| crystal | system | theory | remark | thermodynamically stable charge state over the entire 1L-MoS₂ band gap [e] |
|---|---|---|---|---|
| O_S near the a-HfO₂/monolayer MoS₂ interface | interface 1, 2.1 Å into the single-layer MoS₂, bonded to 3 Mo | r2SCAN+rVV10 | one site in one model; shallow levels aren't counted | 0.00 |
| O vacancy near the a-Al₂O₃/monolayer-MoS₂ interface | at a depth of 5.3 Å in amorphous Al₂O₃ from interface 2, 3-fold coordinated by Al | r2SCAN+rVV10 | one site in one model; shallow levels aren't counted; a nearby site is lower; a lower state of another sort isn't counted; a lower structure may be missing | 2 |